Computed values

trigonal In2Ga2NSb3 (space group P3m1) by SCAN+rVV10 -> electronic density of states near the Fermi level (within about 0.2 eV) 0.158 states/eV per atom
Ba2Lu2AgAuSe2Te4 (space group Amm2) by r2SCAN (remark: doubtful: it includes the strain energy of another functional's geometry) -> enthalpy of formation -1.5 eV/atom
monoclinic TaGa (space group P2_1/m) by LDA -> theoretical energy gap 0.0 eV
alpha-BeSO4, pressurized to 1.5 GPa by PET-MAD-S 1.6 (machine-learned potential) -> lattice thermal conductivity at 300 K, averaged over x, y and z 19.23 W m⁻¹ K⁻¹, phonon thermal conductivity κph in the plane normal to c at 300 K 19.79 W m⁻¹ K⁻¹, κph ∥ c at 300 K 18.10 W m⁻¹ K⁻¹, isotropic average of the lattice thermal conductivity tensor at 300 K in the absence of isotopic disorder 19.28 W m⁻¹ K⁻¹
rhombohedral PdNiF6 (space group R-3) by WC -> theoretical energy gap 0.7 eV
Rb3Cl2Br (space group P-3m1) by HSE06 -> enthalpy of formation -2.0 eV/atom
OsPdSb (space group F-43m) by r2SCAN -> theoretical energy gap 0.0 eV
Be3ZnS2Se2 (space group R3m), -4.5% biaxial strain in the (0001) plane by PBEsol -> static dielectric constant 8
tetragonal TaPd (space group P4/mmm) by r2SCAN -> phonon-limited basal-plane resistivity at 300 K 15.10 μΩ cm, phonon resistivity ρph parallel to c at T = 300 K 12.72 μΩ cm, λ 0.510, electron mean free path at 300 K 5.709 nm
cubic Mg2PdAg (space group Fm-3m) by BEEF-vdW -> volume per atom 18 A^3/atom
tetragonal Ru3Al2Si (space group P4/mmm) by PBEsol -> lowest Γ-point phonon frequency excluding acoustic modes (imaginary reported as negative) 106.7 cm^-1
orthorhombic Si2Ge3C (space group Imm2), ε_biax = -0.5% in the (001) plane by r2SCAN (remark: without LO-TO splitting) -> top zone-centre optical mode 655 cm^-1
tetragonal Mn8B3C (space group P422) by SCAN -> electronic density of states near the Fermi level (within about 0.4 eV) 1.017 states/eV per atom
hexagonal Ru2Cu (space group P-6m2) by PET-OMat-S (machine-learned potential) -> enthalpy of formation 0.2 eV/atom
triclinic CdGaAlSSe3 (space group P1) by PET-MAD-S 1.6+D3(BJ) (machine-learned potential) -> volume per atom 25 A^3/atom
hexagonal PbS2 (space group P6_3mc) by r2SCAN+rVV10 -> volume per atom 24 A^3/atom